Crystal  Space group  Case  Functional  Result
tetragonal ZrScSi  P4/nmm  (100) face, 4.0 Å thick layer  DFT-r2SCAN  E_vac − E_F 3.11 eV
hexagonal Mg4Ca3  P63/m  (10-10) face, 8.1 Å thick layer  r2SCAN+D3(BJ)  electronic density of states near the Fermi level (within about 0.2 eV) 0.820 states/eV per atom